DFT results

Ca1 I5 K2 Li1 in Cmc21, no. 36
functional: r2SCAN+rVV10
calculated bandgap: 3.94 eV

CaBi4O9 in P2/c
functional: DFT (r2SCAN)
shear elastic modulus: 42.3 GPa
E-modulus: 108 GPa
Poisson ratio: 0.28
density: 8.23 g/cm^3
bulk modulus of elasticity: 78.1 GPa
universal elastic anisotropy (AU): 0.80

La1 Mn4 O12 Sr3 in Im-3m, no. 229
functional: r2SCAN+U
number of electrons in occupied 2p states per O atom: 5.1
mean energy of the filled oxygen 2p states measured from the Fermi level: -3.17 eV

Cr1 Pa8 S17 in C2/m, no. 12
functional: DFT (r2SCAN)
nearest-neighbour Cr–S distance: 2.35 Å
nearest-neighbour Pa–S distance: 2.73 Å

Ag5 Cl8 Mn1 in I-4, no. 82
functional: r2SCAN+U+rVV10
EFG tensor eigenvalue Vzz for Mn: 7.31 ×10²¹ V/m²
asymmetry parameter η of the Mn EFG tensor: 0.00
absolute value of eQV_zz/h at the manganese nucleus: 58.4 MHz
Mn NQR frequency ν_NQR (highest line): 17.5 MHz

Ag1 Fe1 O3 in R-3, no. 148
functional: r2SCAN+U
absolute value of eQV_zz/h at the oxygen nucleus: 4.20 MHz
O NQR frequency ν_NQR (highest line): 1.17 MHz

Mg2 Pt1 Sn2 in P-1, no. 2
functional: DFT (r2SCAN)
calculated E_gap with SO coupling: 0.00 eV

Ba2Mg3GaSn4 in P-4m2, 119Sn Mössbauer spectrum
functional: DFT (r2SCAN)
average isomer shift relative to CaSnO3 or SnO2: 2.06 mm/s